ωB97M-V/SMD//B3LYP-D4 with 12 explicit outer waters run on aqueous redox couple [WOF3(OH)(H2O)]⁻/[WF3(OH)2(H2O)]⁻, written as [WOF3(OH)(H2O)]⁻ + H⁺ + e⁻ ⇌ [WF3(OH)2(H2O)]⁻ (remark: the method's mean absolute error on like measurements is 0.19 V; a species may have a lower form) finished: standard reduction potential vs SHE = -0.78 V
r²SCAN+rVV10//rev-vdW-DF2 run on the reaction Mo(CO)6* → Mo(CO)5* + CO* on Si-terminated tetragonal MoSi2(112) precovered with 3.6 N(CH3)2 per nm², 1.65 nm² cell (remark: the same calculation in rev-vdW-DF2 missed its lab check on clean surfaces' barriers; it binds differently on the clean surface) finished: energy of the transition state less that on the clean surface, both relative to the gas = 0.72 eV
r²SCAN run on amorphous In-Ga-Zn oxide (In:Ga:Zn = 3:1:2), metal with a share of the trapped electrons at interstitial H (charge -1; with two electrons trapped on metals) (remark: such values missed their lab check, which had only other elements; a learned potential made the glass; most sites may ionize in a larger cell; some sites aren't minima in HSE06; most sites include a lasting rearrangement of the glass; most sites are probably less stable than at charge +1) finished: size of the quadrupole coupling C_Q of ¹¹⁵In (mean over 34 sites where that is In) = 265 MHz, size of the quadrupole coupling C_Q of ¹¹⁵In (lowest of 34 sites where that is In) = 93 MHz, size of the quadrupole coupling C_Q of ¹¹⁵In (highest of 34 sites where that is In) = 419 MHz, scatter (1σ) of the size of the quadrupole coupling C_Q of ¹¹⁵In (over 34 sites where that is In) = 83 MHz, size of the quadrupole coupling C_Q of ¹¹⁵In (mean over the 16 sites where it's bonded to 4 O) = 259 MHz
HSE06 run on wurtzite ZnO (P63mc), pair made of substitutional sulfur on the oxygen site and substitutional copper on the zinc site, charge +1, spin 1, about Cs symmetry, nucleus: Cu with 3 O at 1.88 to 1.90 Å and 1 S at 2.24 Å, part of the defect and with the most spin (remark: transition-metal guests' couplings missed their lab check; much of the isotropic part may be the PAW potential's error; the orbital term is left out, and may be large) finished: principal ⁶³Cu hyperfine value (smallest in size) = -193 MHz, principal ⁶³Cu hyperfine value (middle in size) = -208 MHz, principal ⁶³Cu hyperfine value (largest in size) = -343 MHz, core-polarization part of the isotropic ⁶³Cu hyperfine coupling = -131 MHz
transition-state theory on RPBE with r²SCAN+rVV10's prefactor run on lone Cr adatom at a step of Al(100) whose edge runs along a close-packed row (remark: the same calculation in r2SCAN+rVV10 missed its lab check on barriers) finished: rate per path of descending the step by a hop (25 °C) = 0.019 s⁻¹, rate per path of descending the step by a hop (100 °C) = 15 s⁻¹, rate per path of descending the step by a hop (250 °C) = 31000 s⁻¹, rate per path of descending the step by a hop (400 °C) = 2.1e+06 s⁻¹
r²SCAN run on Zn2SnO4 (P4122) with W on 12.5% of the Sn sites (1.5×10²¹ cm⁻³), periodic array of neutral dopants, at the undoped r2SCAN lattice (remark: the same calculation in HSE06 missed its lab check; dopant states pin the Fermi level, so the carrier count is an estimate) finished: change from spin-orbit coupling in the optical effective mass (undoped host with as many electrons in rigid bands) = 0.0 %
HSE06 on r²SCAN geometries run on a-In–Ga–Zn–O with cation ratio In:Ga:Zn = 1:3:6, defect-free (remark: such values missed their lab check; a learned potential made the glass) finished: mean size of the quadrupole coupling C_Q of ¹⁷O (mean over 8 quenched samples) = 3.72 MHz, mean size of the quadrupole coupling C_Q of ¹⁷O (lowest of 8 quenched samples) = 3.38 MHz, mean size of the quadrupole coupling C_Q of ¹⁷O (highest of 8 quenched samples) = 4.00 MHz, scatter (1σ) of the mean size of the quadrupole coupling C_Q of ¹⁷O (over 8 quenched samples) = 0.22 MHz, mean size of the quadrupole coupling C_Q of ⁶⁷Zn (mean over 8 quenched samples) = 22.8 MHz, mean size of the quadrupole coupling C_Q of ⁶⁷Zn (lowest of 8 quenched samples) = 20.9 MHz
r²SCAN+rVV10 run on Sr-Mo co-doped m-HfO2 (P21/c), 3.12 cat% Sr and 3.12 cat% Mo, stress-free, one quasi-random Hf30SrMoO64 cell (remark: not checked against measurements) finished: Hill bulk modulus = 174 GPa, Hill shear modulus = 99 GPa